Computed values

| compound | system | theory | shortest P–Ni interatomic distance [angstrom] | q_Bader(P solute) [e] | solute-induced expansion normal to the boundary (relative to the clean boundary) [angstrom] |
|---|---|---|---|---|---|
| P substituting for Al at the Σ5 (210)[001] symmetric tilt grain boundary in CsCl-type NiAl | 5.45 solute atoms per nm² | r2SCAN meta-GGA | 2.21 | -0.39 | -0.14 |